With r²SCAN, we obtain for a (221)-oriented BaSrMo₂O₆ surface [No. 225] a work function of 3.47 eV.
With DFT (HSE06), we obtain for pyrophanite (MnTiO₃) (start: HSE06) a band gap of the HSE06 run from which G0W0 starts of 3.58 eV.